Calculated properties

Q: What does PBEsol give for a neutral In vacancy (site 2 of 2) in In2AlSb3 [Pmmn] (24-atom cell)?
A: The density of states within about 0.4 eV of the Fermi energy is 0.434 states/eV per atom.

Q: What does GFN1-xTB (tight binding) give for a substitutional Bi impurity at the Si site (site 8 of 8) in Si4CGe3 [Pmm2] (6.25% Bi)?
A: The density of states within about 0.4 eV of the Fermi energy is 0.143 states/eV per atom.

Task: estimate the r²SCAN+D3(BJ)-ATM+SOC result for a neutral vanadium-site vacancy in HfTa4VC4 [R-3m] (40-atom cell).
Answer: density of states within about 0.4 eV of the Fermi energy 0.294 states/eV per atom

Q: What does r2SCAN give for V7Pt [I4/mmm]?
A: The density of states within about 0.4 eV of the Fermi energy is 0.863 states/eV per atom.

Q: What does PBEsol give for Sn substituting for Ni in NiAl2O4 [I41/amd] (1 in 4)?
A: The density of states within about 0.4 eV of the Fermi energy is 0.368 states/eV per atom, the DOS spin polarization near EF is -84.71 %, the total spin magnetic moment of the cell is 4.345 μB and the highest spin moment of any atom is 1.311 μB.

Q: What does PBEsol give for a neutral Ga vacancy in YCu3Ga2 [Cmmm] (36-atom cell)?
A: The density of states within about 0.4 eV of the Fermi energy is 0.409 states/eV per atom.

Task: estimate the HSE06 result for Cr substituting for Nb in HfNb2AlC2 [P63/mmc] (25% Cr).
Answer: density of states within about 0.4 eV of the Fermi energy 0.211 states/eV per atom, DOS spin polarization near EF 15.68 %, total spin magnetic moment of the cell 2.794 μB and highest spin moment of any atom 2.616 μB

Q: What does r²SCAN+SOC give for neutral H at an interstitial site in Y3Al2 [P4/mbm] (30-atom cell)?
A: The density of states within about 0.4 eV of the Fermi energy is 0.985 states/eV per atom.

Task: estimate the PBEsol result for a neutral Pt-site vacancy (5-fold site) in Zr2RuPt3Si4 [P-4m2] (30-atom cell).
Answer: density of states within about 0.4 eV of the Fermi energy 0.339 states/eV per atom

Q: What does r2SCAN give for Hf substituting for Ti in Ti2Co3Ni [R-3m] (1 in 8) (remark: doubtful: the cells may be in different spin or electronic states, so their differences needn't come from the stated change)?
A: The density of states within about 0.4 eV of the Fermi energy is 0.929 states/eV per atom.

Task: estimate the PBEsol result for a neutral Pt-site vacancy in CaLaPt4 [F-43m] (24-atom cell).
Answer: density of states within about 0.4 eV of the Fermi energy 0.586 states/eV per atom

Q: What does HSE06 give for Zr7ScPb8 [Cm]?
A: The density of states within about 0.4 eV of the Fermi energy is 0.357 states/eV per atom.

Task: estimate the r²SCAN+SOC result for a neutral Sn-on-In antisite (site 3 of 3) in Au4In3Sn3Sb2 [Cm] (36-atom cell).
Answer: density of states within about 0.4 eV of the Fermi energy 0.376 states/eV per atom

Q: What does r2SCAN give for a substitutional Hf impurity at the Sr site (next to 4 In and 3 Sn) in Sr2InSn [P21/m] (1 in 16)?
A: The density of states within about 0.4 eV of the Fermi energy is 0.430 states/eV per atom.

Q: What does HSE06 give for L12 PdCu3 [Pm-3m]?
A: The density of states within about 0.4 eV of the Fermi energy is 0.245 states/eV per atom.

Q: What does HISS give for a substitutional La impurity at the Sr site in SrRhAs [P63/mmc] (1 in 8) (remark: doubtful: the cells may differ in a second way, such as a distortion that only some of them made, so their differences needn't come from the stated change)?
A: The density of states within about 0.4 eV of the Fermi energy is 0.532 states/eV per atom.